DFT results

| Formula | Method | Remark | Log10 of an upper bound on the high-pressure rate constant in s⁻¹ (200 °C) | Log10 of an upper bound on the high-pressure rate constant in s⁻¹ (300 °C) | Log10 of an upper bound on the high-pressure rate constant in s⁻¹ (400 °C) |
|---|---|---|---|---|---|
| gas-phase reaction Sb(OH) → Sb + OH | a collision-limit estimate on CCSD(T)//PBE0-D3(BJ) | not checked against measurements | -16.5 | -11.0 | -7.1 |